ZrCl₄ + SiH₂Cl₂ → ZrHCl₃ + SiHCl₃ (gas-phase ligand exchange) by ωB97X-D3(BJ) => length of the newly formed Zr–H bond in the first product 1.82 Å, Mayer bond order between the newly bonded Zr and H atoms in the first product 0.98, partial atomic charge (Hirshfeld) on Zr in product 1 0.64 e, r(Si–Cl) for the bond formed in the second product 2.03 Å, Mayer bond index for the Si-Cl bond formed in the second product 1.22, Hirshfeld charge of the silicon atom in the second product 0.35 e
low-cristobalite SiO₂(101) carrying 4.9 single silanol (≡Si–OH) sites per nm², etch step (*O)3GeF + HF(g) → (*O)2GeF2 + *OH (HF breaking the Ge-O back bond; Ge in place of the reacting Si atom), 1.63 nm² cell by transition-state theory on HSE06-D3(BJ)//r2SCAN+rVV10 with a CCSD(T) cluster correction (remark: r2SCAN+rVV10 missed its lab check on barriers; a lower path may exist) => common logarithm of the rate in s⁻¹ per empty site for crossing the barrier from the gas at 1 Torr and 25 °C -14.6, common logarithm of the rate in s⁻¹ per empty site for crossing the barrier from the gas at 1 Torr and 250 °C -7.3, common logarithm of the rate in s⁻¹ per empty site for crossing the barrier from the gas at 1 Torr and 600 °C -3.4, log base 10 of the per-second reaction rate constant of the adsorbed species at 25 °C -14.2, log base 10 of the per-second reaction rate constant of the adsorbed species at 250 °C -2.9, log base 10 of the per-second reaction rate constant of the adsorbed species at 600 °C 3.1
amorphous In-Ga-Zn oxide (In:Ga:Zn = 1:3:6), O atom (neighbours Ga at 1.86 Å (which has 4 O), Ga at 1.86 Å (4 O), Zn at 2.06 Å (4 O); 2.3 Å from the defect) at an O vacancy (charge +2; the missing O was bonded to 1 In, 1 Ga and 1 Zn; nearest metals Ga at 2.3 Å, Zn at 2.4 Å, In at 2.5 Å, Ga at 2.7 Å and Zn at 3.2 Å) by r2SCAN ΔSCF (remark: not checked against measurements; a learned potential made the glass; without the cell's charged background, about 0.2 eV higher per unit of positive charge) => O 1s BE shift vs. mean O BE of the defect-free film 0.14 eV
Mo(110) surface carrying 10.7 adsorbed hydrogen atoms per nm², with no termination before adsorption, 0.84 nm² cell by rev-vdW-DF2//r2SCAN+rVV10 (remark: r2SCAN+rVV10 missed its lab check on level shifts) => Φ 4.85 eV, work function shift with respect to the unmodified surface 0.08 eV
amorphous In-Ga-Zn oxide (In:Ga:Zn = 1:3:2), Zn atom (neighbours O at 1.93, 2.03, 2.03 and 2.05 Å; nearest metal Ga at 2.73 Å; 4.69 Å from the defect) at an O vacancy (charge +1; the missing O was bonded to 1 In, 1 Ga and 2 Zn; nearest metals Ga at 1.6 Å, Zn at 1.8 Å, In at 2.6 Å, Zn at 2.8 Å and Ga at 3.4 Å) by LAK on r2SCAN geometries (remark: a learned potential made the glass; this form is never the stable one in HSE06) => spin-up minus spin-down s-electron count in the atomic PAW sphere 0.002 electrons, p-electron spin moment of the atom within its PAW sphere 0.003 electrons, on-site d spin population (PAW sphere) 0.003 electrons
oxygen interstitial defect in a-In-Ga-O, In/Ga = 1/2, at a site where it rests at charge 0 as a peroxide ion, with O bonded to Ga at 1.95 Å, In at 2.36 Å, and O bonded to Ga at 1.91 Å, In at 2.17 Å, Fermi level at the conduction band minimum, against ½O2 by DD-PBE0 (remark: a learned potential made the glass; not checked against measurements, and a related check on crystals missed; one site in one model; includes a lasting rearrangement of the glass) => formation energy in charge state -2 -2.26 eV
aqueous [MoOF(OH)3]⁻, square pyramidal, doublet by B3LYP-D4/C-PCM with 12 explicit outer waters => average Mo–F bond length 1.987 Å, Mo–oxo bond length (avg.) 1.691 Å, Mo–O(H) bond length (avg.) 1.968 Å, no. of H-bonds donated to outer H₂O 3, n_HB accepted from outer-shell waters 6
O-site vacancy in 2:1 In:Zn amorphous oxide (cation atomic ratio), 168-atom sample no. 5, Fermi level at the conduction band minimum, against ½O2 by HSE06 (remark: a learned potential made the glass; not checked against measurements; corrected for the glass's own relaxation) => lowest defect formation energy over all sites, charge state +2 1.27 eV
low-density amorphous InGaZnO₄ (mass density 5.53 g/cm³) containing an H_i defect, mean over samples by HSE06 (relaxed in HSE06) (remark: a learned potential made the glass; not checked against measurements; the RPA puts such levels lower in energy) => E_c − E(+1/-1) between the ground-state sites of the two charge states (q = -1: hydride only) -0.69 eV
an isolated pair of neutral Ru and Lu atoms, lowest electronic state found, relative to the separate atoms by scalar-relativistic CCSD(T) (remark: not checked against measurements) => interaction energy at a separation of 1.4 Å 23.61 eV, interaction energy at a separation of 2 Å -3.288 eV
amorphous In-Ga-Zn oxide (In:Ga:Zn = 5:1:3), O atom (neighbours Ga at 1.85 Å (which has 4 O), Zn at 1.97 Å (4 O), In at 2.11 Å (5 O), Zn at 2.46 Å (3 O); 3.19 Å from the defect) at an O vacancy (charge 0; the missing O was bonded to 2 In and 2 Zn; nearest metals Zn at 1.7 Å, Zn at 1.8 Å, In at 2.4 Å, In at 2.7 Å and Zn at 2.7 Å) by r2SCAN with half a core hole (remark: such values missed their lab check; a learned potential made the glass) => O K-edge onset energy relative to that of the same atom in the defect-free cell -0.54 eV, O K-edge absorption centroid shift relative to the same atom without the defect -0.07 eV
the gas-phase abstraction Ir(MeCp)(chd) + H → Ir(cyclo[C(CH2)CHCHCHCH])(chd) + H2, chd: 1,3-cyclohexadiene by PW6B95-D3(BJ)//ωB97X-D3(BJ) (remark: the same calculation in ωB97M-V missed its lab check on activation energies) => activation enthalpy ΔH‡ at 298 K for the doublet pathway from isolated reactants 18.7 kJ/mol
elemental silicon (Si), interstitial Ar atom, neutral, 1e20 defects/cm³ by PBEsol (partly with r2SCAN force constants) + T-matrix and Boltzmann transport (remark: the same calculation in r2SCAN missed its lab check) => lattice thermal conductivity suppression (1 − κ_L/κ_L,0) at room temperature 43 %, defect contribution to the thermal resistivity at room temperature 5.8 m K/kW
HfO₂:(Y,Ta) in the polar Pca2₁ phase, on 12.5% and 12.5% of cation sites respectively, stress-free, one quasi-random Hf24Y4Ta4O64 cell, lowest unconstrained path found for polarization reversal in 32 formula units by r2SCAN+rVV10 (remark: not checked against measurements) => ferroelectric switching energy barrier 41.3 meV per formula unit
trimolybdenum silicide (Mo₃Si) (space group Pm-3n), interstitial F atom, under 1 bar of F2, if no compound forms by r2SCAN+rVV10 on rescaled r2SCAN geometries (remark: not checked against measurements) => log₁₀ c_eq (dissolved F atoms per host atom, T = 100 °C) -30.3, log₁₀ c_eq (dissolved F atoms per host atom, T = 400 °C) -18.5, log₁₀ c_eq (dissolved F atoms per host atom, T = 800 °C) -13.0
HF on CsCl-type RuSi(110) terminated by both Ru and Si by rev-vdW-DF2 => ΔE_ZPE,ads 0.02 eV, net Bader charge of the adsorbate -0.08 e, ΔΦ (after minus before adsorption) at one adsorbate per 0.97 nm² 0.67 eV, largest harmonic frequency of the adsorbed species 3608 cm⁻¹
amorphous In-Ga-Zn-O (In:Ga:Zn = 5:1:6), O atom (bonded to 2 In and 2 Zn; 3.59 Å from the defect) at an O vacancy holding two H (charge 0; as two H on metals; the missing O was bonded to 2 In and 1 Ga; nearest metals Ga at 1.8 Å, In at 2.1 Å, Zn at 3.0 Å, In at 3.2 Å and Zn at 3.4 Å) by r2SCAN (remark: not checked against measurements; a learned potential made the glass; includes a lasting rearrangement of the glass; with the core hole its sign may differ) => initial-state ΔBE(O 1s) vs. the O mean in the defect-free film -0.21 eV, defect-induced initial-state shift in the O 1s binding energy of the same atom -0.16 eV
gaseous MoClBr2⁺, triplet, cation of: dibromochloromolybdenum by r2SCAN-D4//ωB97X-D3(BJ) (remark: the singlet is spin-contaminated, so the true gap is probably about twice this) => E(singlet) − E(triplet) 0.21 eV
gaseous CoH(CO)⁺, quartet, cation of: carbonylhydridocobalt by ωB97X-D3(BJ) (remark: a ground state's spin is unsure) => Hirshfeld charge of the cobalt atom 0.72 e, Hirshfeld charge of the hydrogen atom -0.03 e, Hirshfeld charge of the carbonyl ligand 0.31 e, spin population (Hirshfeld) of the cobalt atom 2.79, spin population (Hirshfeld) of the hydrogen atom 0.16, Hirshfeld spin population on the carbonyl ligand 0.05
one Cd atom on free-standing pristine graphene by r2SCAN+rVV10 (remark: this method missed its lab check) => binding strength at the deepest site, measured from the isolated atom (positive if bound) 0.18 eV, energy at the penetration transition state, referenced to the free atom 12.68 eV, most favorable site energy measured from bulk cadmium 1.15 eV, transition-state energy of through-layer migration, bulk cadmium as reference 14.01 eV
(0001) surface of ruthenium with every fcc hollow occupied by one hydrogen atom, N atom (bonded to 2 H and C, and to Ru of the surface) of intact adsorbed BuNH2, coverage 0.99 per nm² by RPBE ΔSCF on r2SCAN+rVV10 geometries (remark: not checked against measurements) => core-level N 1s binding-energy shift (relative to N bonded to 2 H and C in gaseous BuNH2, after adding the adsorbate-free surface's work function) -0.52 eV
hydroxylated α-Al2O3(0001), with 15.3 bridging OH per nm², reaction O-H* + SiH2(NHtBu)2 → O-SiH2(NHtBu)* + tBuNH2 (first ligand exchange), 1.37 nm² cell by r2SCAN+rVV10 => d(H–N) at the TS (bond formed) 1.98 Å, d(Si–O) at the TS (bond formed) 1.80 Å, R(O-H) in the transition-state geometry, bond broken 0.99 Å, R(Si-N) in the transition-state geometry, bond broken 1.80 Å, lower limit of the transition-state imaginary frequency 973 cm⁻¹
layered hexagonal (held flat) AlN with Zn on 25% of the cation sites and W on 8.33% of the cation sites, stress-free, one quasi-random Al32Zn12W4N48 cell by r2SCAN (remark: not checked against measurements; an electronic state is unsure) => a-axis length 3.350 Å, lattice parameter c 4.311 Å
aluminium (Al) (space group Fm-3m), complex formed by two interstitial nitrogen atoms, 108-site supercell, 2.55 Å apart, sharing 2 host neighbours, each N beside 4 Al by PBEsol on rescaled r2SCAN geometries (remark: not checked against measurements; takes r2SCAN's k-mesh correction, which is too large for this functional; the interaction reaches far, so further shells and periodic images may matter) => pair binding energy (positive when binding is favorable) -0.328 eV
bare Co(0001), WCl5 adsorbed, 0.84 nm² cell by RPBE//r2SCAN+rVV10 (remark: not checked against measurements; its electronic state is in doubt) => molecular ΔE_ads (negative for binding) -1.55 eV
reaction CoCp(CO)2(g) + 2 SiH3N(CH3)2(g) → CoSi2(s) + 2 CH3NCH2(g) + 5/2 C2H2(g) + 2 CO(g) + 4 H2(g) by r2SCAN+rVV10//rev-vdW-DF2 (remark: this method missed its lab check, putting depositions too far uphill) => electronic contribution to the reaction energy 8.84 eV, Δ_rG at 200 °C, p_i = 1 bar for every gas 3.16 eV, Δ_rG at 300 °C, p_i = 1 bar for every gas 2.14 eV, Δ_rG at 400 °C, p_i = 1 bar for every gas 1.11 eV
gaseous InH2(iPr), name: dihydrido(isopropyl)indium by ωB97M-V//ωB97X-D3(BJ) => In 5p character of the excess-electron orbital in the relaxed anion 69 %, In 5s character of the excess-electron orbital in the relaxed anion 14 %, H 1s character of the excess-electron orbital in the relaxed anion 8 %, C 2p character of the excess-electron orbital in the relaxed anion 4 %, fraction of the relaxed anion's excess-electron orbital outside the occupied free-atom shells 4 %, √⟨r²⟩ of the excess-electron orbital at the anion's equilibrium structure 2.2 Å
Si₄₀O₄₀N₁₈C₁₀H₁₄ model of amorphous SiOCN with 11 at.% hydrogen, reaction Si-O + H2 → Si-H + H-O of one molecule with one Si-O bond, mean over 3 typical bonds by rev-vdW-DF2 on r2SCAN+rVV10 geometries (remark: the same calculation in r2SCAN+rVV10 missed its lab check on reaction energies; the glass is a bond-switching model; at some sites the attacked bond doesn't fully break) => reaction energy relative to the gas-phase molecule and the pristine glass (negative = exothermic) 1.97 eV
the gas-phase oxidative addition Co(CH2CHCH2)(CO)2 + SiH2Cl2 → Co(CH2CHCH2)(SiH2Cl)Cl(CO)2 by r2SCAN-D4//ωB97X-D3(BJ) (remark: the same calculation in ωB97M-V missed its lab check on activation energies) => activation enthalpy ΔH‡ at 298 K for the singlet pathway from isolated reactants 34.9 kJ/mol
S-doped wurtzite ZnO (4.17% anion substitution), stress-free, Zn48O46S2 cell by PBEsol (remark: the same calculation in r2SCAN+rVV10 missed its lab check) => ε∞ (E ⊥ c) 5.31, ε_∞ parallel to c 5.41
3C polytype of SiC (F-43m) with antimony substituting for 6.25% of the carbon at a dopant density of 3.0×10²¹ cm⁻³, periodic array of neutral dopants, at the undoped r2SCAN lattice, no spin-orbit coupling by TASK on r2SCAN geometries (remark: not checked against measurements) => mean energy of the Sb p level in the valence band (above the valence band edge) -0.63 eV, bottom of the Sb p level in the valence band (above the valence band edge) -1.20 eV, top of the Sb p level in the valence band (above the valence band edge) -0.08 eV, filling of the Sb p level in the valence band 100 %, share on Sb of the Sb p level in the valence band 35 %
SiCl4 adsorbed on bare cubic TaN(100), distorted, coverage 0.65 per nm², intact by r2SCAN+rVV10 (remark: this method missed its lab check; partly dissociated, with a bond stretched by over 18%; the thin slab distorts; the surface is metastable, as it has a lower form; at best metastable, as a reacted form is lower in r2SCAN+rVV10) => adsorption energy (negative if bound) -2.99 eV